Ge (P63/mmc), slip by 1/3[-12-10] on (10-10), between atomic planes 2.31 Å apart by DFT (r2SCAN) (remark: not checked against measurements) → γ_usf with in-plane atomic positions held fixed and relaxation along the plane normal 1475 mJ/m², position of the unstable stacking fault as a fraction of the slip vector (normal relaxation only) 0.5, maximum restoring stress, relaxation along the plane normal only 12.21 GPa
tetragonal MoSi2 (moly disilicide) (I4/mmm), slip along [100] on the (013) plane, glide plane in the 2.00 Å interlayer gap by RPBE on r2SCAN geometries (remark: not checked against measurements) → γ_usf with in-plane atomic positions held fixed and relaxation along the plane normal 2780 mJ/m²